First-principles data

DFT-HSE06 run on beta-Si3N4 in P63/m, interstitial H next to interstitial H, net spin 0 μB at charge +2 and 1 μB at charge +1 (remark: one charge is never the lowest (negative U); the pair isn't bound at some charges; one vibration describes it poorly; such barriers missed their lab check, and real ones can be far lower) finished: classical thermal barrier for hole capture from the 1D configuration-coordinate model, starting charge state +1 = 0.07 eV
transition-state theory with Eckart tunneling on PW6B95-D3(BJ)//ωB97X-D3(BJ) run on gas-phase reaction of WOF4 with CH3CH(CH3)OH giving WO(CH3CH(CH3)O)F3 and HF (remark: the same calculation in ωB97M-V missed its lab check on rates; overstated, as the saddle lies below the reactants) finished: log10(k∞/cm³ molecule⁻¹ s⁻¹) at 100 °C = -14.8, log10(k∞/cm³ molecule⁻¹ s⁻¹) at 200 °C = -14.9, log10(k∞/cm³ molecule⁻¹ s⁻¹) at 300 °C = -14.9, log10(k∞/cm³ molecule⁻¹ s⁻¹) at 400 °C = -14.9